DFT results

| formula | symmetry | case | theory | remark | ⁷⁵As isotropic hyperfine coupling constant a_iso [MHz] | ⁷⁵As dipolar hyperfine coupling A_dip (A∥ = A_iso + 2A_dip) [MHz] |
|---|---|---|---|---|---|---|
| zinc-blende GaAs | F-43m | Sn on Ga's site next to a vacancy of As, charge +1, spin 1/2, about Cs symmetry, nucleus: As with 4 Ga at 2.44 to 2.50 Å, 2.5 Å from the atom with the most spin | HSE06 hybrid DFT | this charge is never the stable one; the isotropic part lacks core polarization; in a test radical the isotropic part was over 25% off the all-electron value | 122 | 14.0 |